When monoclinic NiPS3(011) in C2/m, #12 (top layer S, then S, NiP and S) is calculated with r²SCAN+rVV10, the local moment on the nickel atoms nearest the surface is 0.08 Bohr magnetons.
When the (101) surface of marcasite-type FeP2 in Pnnm (ending in P over Fe, from the bulk band edges) is calculated with HSE06, the E_vac − E_VBM is 5.50 eV.
We ran r²SCAN+rVV10 with HSE06 band edges on the Mg(In) defect in monoclinic indium selenide In2Se3 in Cc, #9 (4a site at x = 0, y = 0.08, z = 0, growth conditions giving the lowest defect formation energy) (remark: further charges may be stable) and found that its defect formation enthalpy with the Fermi energy at midgap is 0.66 eV.
We ran r²SCAN on monoclinic zirconium rhodium silicide Zr3Rh7Si4(001) in C2/m, #12 (top layer Si, then RhSi and, on the other side, top layer Rh, then Zr) and found that its average surface formation energy is 2.16 J/m^2 and its mean direction-averaged surface stress (tensile positive) is 0.5 N/m.
When the (001) surface of TiS3 in P21/m (ending in 2 S over Ti, from the bulk band edges) is calculated with HSE06, the E_vac − E_VBM is 5.83 eV.
We ran r²SCAN with HSE06 band edges on Bi on Y's site in YBiO3 in Pnma (remark: further charges may be stable) and found that its emission linewidth at 300 K for electron capture by the +2 charge state is 0.68 eV.
We ran r²SCAN on orthorhombic Mo3In2O12 and found that its volume is 18.5 Å³/atom.
We ran r²SCAN on monoclinic Ba-In-Ga compound BaInGa in C2/m, #12 and found that its volume is 29.2 Å³/atom.
We ran HSE06 on orthorhombic strontium gallium sulfide Sr2Ga2S5(001) in Pbca, #61 (top layer half a plane of Sr, then half a plane of Sr and S, from the bulk band edges) and found that its E_vac − E_VBM is 5.39 eV.
We ran HSE06 on the Sc(Mg)–Va(Mg) center in cubic magnesium oxide MgO in Fm-3m, #225 (remark: shallow levels aren't counted) and found that its maximum stable charge is 2 e and its minimum stable defect charge q is -1 e.
When rhombohedral CdBa2B6O12(0001) in R-3, #148 (top layer Ba, then 3 O) is calculated with r²SCAN, the vertical relaxation of surface barium (negative towards the centre of the slab) is -0.56 angstrom.
We ran r²SCAN on orthorhombic Ta-Pt compound TaPt2(100) in Cmcm, #63 (top layer Pt, then Ta) and found that its azimuthally averaged tensile surface stress is 3.8 N/m.
When a randomly substituted solid solution of Mg0.371Cd0.629Se in F-43m, #216 is calculated with r²SCAN+rVV10, the ΔHf is -0.99 eV atom⁻¹.
We ran r²SCAN+rVV10 with HSE06 band edges on O on I's site in α-BeI2 in Ibam (remark: further charges may be stable) and found that its emission linewidth at 300 K for electron capture by the 0 charge state is 0.60 eV.
We ran r²SCAN on the W(Hf)–Va(Hf) center in monoclinic ordered Hf0.5Zr0.5O2 in Pc, #7 (ordered alloy structure) (remark: W_Hf–v_Hf can rearrange into a lower defect; a level of W_Hf–v_Hf may be missing) and found that its (-2/-3) defect level above the top of the valence band is 3.24 eV.
We ran r²SCAN on a randomly substituted solid solution of MnRh0.25Pt0.75 in P4/mmm, #123 and found that its ΔE_mix is -11.3 meV/atom, its Ω (regular solution model) is -0.120 eV per shared site, its net magnetic spin moment μ_spin is 0.00 μB per atom, its theoretical density is 13.02 g/cm3 and its relative volume deviation from Vegard's law is -0.7 %.
When the Ce(Ta) defect in orthorhombic TaCsB2O6 in Pmn2_1, #31 is calculated with HSE06, the (+1/-1) defect level above the top of the valence band is 1.30 eV, the (+1/-1) defect level below the bottom of the conduction band is 3.63 eV, the (-1/-2) defect level above the top of the valence band is 4.16 eV and the (-1/-2) defect level below the bottom of the conduction band is 0.77 eV.
We ran r²SCAN on A-site-ordered perovskite Ru4Cu3LaO12(211) (top layer O, then LaRu (out of LaCuRu2), O, O and O and, on the other side, top layer O, then CuRu (out of LaCuRu2) and O) and found that its average surface formation energy is 1.52 J/m^2 and its mean direction-averaged surface stress (tensile positive) is 0.9 N/m.
When monoclinic iron tantalum oxide FeTaO4(011) in P2/c, #13 (top layer O, then Fe) is calculated with r²SCAN+U, the vertical relaxation of surface oxygen (negative towards the centre of the slab) is -0.07 angstrom.
We ran r²SCAN on Ba and Ta on each other's sites in Ba5Ta4O15 in P-3m1 (charge: 0) and found that its site-exchange energy for two neighboring atoms is 5.39 eV.
We ran HSE06 on the (100) surface of Zn2BeO3 in Imm2 (ending in Zn2BeO3 over Zn2BeO3, from the bulk band edges) and found that its E_vac − E_VBM is 6.89 eV.
When the F(Se) defect in monoclinic SbSe2 in C2/m, #12 (lattice site 4i, frac. coords [0.35, 0, 0.4]) is calculated with DD-RSH-CAM (remark: further charges may be stable), the (+1/-1) defect level above the top of the valence band is 1.20 eV and the (+1/-1) defect level below the bottom of the conduction band is 0.02 eV.
We ran r²SCAN on hexagonal Zr-Pt-Al compound ZrPt3Al2(0001) in P6_3/mmc, #194 (top layer Pt, then Al) and found that its vacuum work function is 4.45 eV.
We ran HSE06 on the Bi(Si)–O(i) center in Si-I and found that its binding energy of the complex (positive if bound) for EF at the VBM is -0.05 eV, its binding energy of the complex (positive if bound) for EF at midgap is -0.05 eV, its binding energy of the complex (positive if bound) for EF at the CBM is -0.09 eV and its binding energy of the complex (positive if bound) for neutral pair from neutral constituents is -0.09 eV.
When orthorhombic strontium rhodium oxide Sr2RhO3(001) in Immm, #71 (top layer O, then Sr) is calculated with r²SCAN, the azimuthally averaged tensile surface stress is 2.0 N/m.
We ran r²SCAN+rVV10 with HSE06 band edges on the Cl(S) defect in orpiment (As2S3) in P2_1/c, #14 (4e (0.06, 0.71, 0.12), under optimal growth conditions for forming this defect) and found that its defect formation enthalpy with the Fermi energy at midgap is 0.97 eV.
We ran r²SCAN on the (100) surface of KOH in P21/c (ending in H over O, from the bulk band edges) and found that its E_vac − E_VBM is 3.92 eV.
When rhombohedral bismuth tungsten oxide Bi6WO12(10-10) in R-3, #148 (top layer Bi, then BiO (out of BiO2), half a plane of O, O (out of BiO2) and BiO2) is calculated with r²SCAN, the surface formation energy is 0.31 J/m^2.
When hexagonal ZnS(11-20) (top layer ZnS, then ZnS, from the bulk band edges) is calculated with HSE06, the E_vac − E_VBM is 6.74 eV. Experiment gives ZnS (phase not stated) an ionisation energy of 7.5 eV (photothreshold).
We ran HSE06 on the Zr(i) defect in orthorhombic strontium zirconium oxide SrZrO3 in Pnma, #62 (remark: further charges may be stable) and found that its (+4/+2) defect level above the top of the valence band is 4.20 eV, its (+4/+2) defect level below the bottom of the conduction band is 1.11 eV, its (+2/+1) defect level above the top of the valence band is 4.53 eV, its (+2/+1) defect level below the bottom of the conduction band is 0.79 eV, its (+1/0) defect level above the top of the valence band is 5.29 eV and its (+1/0) defect level below the bottom of the conduction band is 0.02 eV.
When orthorhombic AlBa3O4F(011) in Pnma, #62 (top layer F, then Ba, from the bulk band edges) is calculated with r²SCAN, the E_vac − E_VBM is 3.71 eV.
When a randomly substituted solid solution of LaDyO3 in Ia-3, #206 is calculated with r²SCAN, the volume is 16.6 Å³/atom.